First-principles data

With hybrid DFT (HSE06), we obtain for SrCa4CdSe6 (space group C2/m, #12) a wavenumber of the lowest-lying optical phonon at the Brillouin zone centre (negative if imaginary) of 50.66 cm-1. With DFT-PBEsol, we obtain for Mg2Pb3 (space group R-3m, #166) ([0001]–[11-20] shear strain: +3.6%) a wavenumber of the lowest-lying optical phonon at the Brillouin zone centre (negative if imaginary) of 13.86 cm-1. With HSE06+D3(BJ), we obtain for Hf3S4Se2 (space group P3m1) a wavenumber of the lowest-lying optical phonon at the Brillouin zone centre (negative if imaginary) of 23.73 cm-1. With r²SCAN+D4, we obtain for CdLuNO (space group Pmma, #51) a wavenumber of the lowest-lying optical phonon at the Brillouin zone centre (negative if imaginary) of 58.64 cm-1. With DFT (r2SCAN), we obtain for BeCd4Se5 (space group R3m, #160) a wavenumber of the lowest-lying optical phonon at the Brillouin zone centre (negative if imaginary) of 24.25 cm-1. With PET-MAD-S 1.6 (machine-learned potential), we obtain for Zr2BiSb (space group R3m, #160) (uniaxial strain ε = -1.5% along [0001]) a wavenumber of the lowest-lying optical phonon at the Brillouin zone centre (negative if imaginary) of 109.0 cm-1. With DFT-PBEsol, we obtain for In2GaN3 (space group P-3m1, #164) (ε_biax = +2% in the (0001) plane) a wavenumber of the lowest-lying optical phonon at the Brillouin zone centre (negative if imaginary) of 70.76 cm-1. With DFT-PBEsol, we obtain for chalcopyrite silver aluminium telluride (ε_biax = -0.8% in the (110) plane) a wavenumber of the lowest-lying optical phonon at the Brillouin zone centre (negative if imaginary) of 30.18 cm-1.